Compound	Symmetry	Case	Method	Lattice constant a [angstrom]	b lattice parameter [angstrom]	c [angstrom]	Average distance from the impurity site to the 6 nearest atoms [angstrom]	per-atom volume change ΔV/V0 [%]
MgPb5SSe5	P2/m, no. 10	As on the Se site (next to 6 Pb), 1-in-10 replacement	r2SCAN meta-GGA	7.377	4.233	10.46	2.972	-1.252